First-principles data

Calculations on oxygen-site fluorine (F_O) (next to 1 Ti) in tetragonal TiZrBa₂O₆ (No. 99) (1 in every 24 substituted) with GGA-PBEsol (remark: doubtful) yield a net spin moment of the cell of 0.320 μB and a largest spin moment on one atom of 0.041 μB.

With vdW-DF2, we obtain for a neutral vacancy on the indium sublattice (V_In) (site 2 of 2) in tetragonal AlIn₂Sc₃N₆ (No. 99) (48-site supercell) (remark: doubtful: the moment doesn't fit the electron count, so bands are partly filled on this k-mesh) a net spin moment of the cell of 2.748 μB and a largest spin moment on one atom of 0.293 μB.